First-principles data

We ran r2SCAN meta-GGA on Ag4Lu(231) surface (space group I4/m) and found that its surface energy is 1.2 J/m².